formula; space group; system; functional; result
CsCl-type ScPd; -; -; r²SCAN; net magnetic moment μ 0.00 μB/atom
MgGaO(BO3); Pnma; (110) surface; r²SCAN; surface energy σ 1.07 J/m2